Simulation summary

Ba2FeSnO6 (P4/mmm) (-2.25% uniaxial strain along [001], other dimensions held) was studied in PBE, where its highest spin moment of any atom equals 3.078 μ_B.